Computed values

Calculations on the reaction OH* + phenol → OPh* + H2O on methylated amorphous SiO₂ with 2.8 Si-CH₃/nm² and 1.4 OH/nm² (model of SiOCH) (1.45 nm² supercell) with ωB97M-V//r2SCAN+rVV10 with a CCSD(T) cluster correction (remark: r2SCAN+rVV10 missed its lab check on barriers; one patch of a glass that a learned potential made; the slab may have a lower form) yield a ΔETS (vs. separated reactants) of 0.68 eV.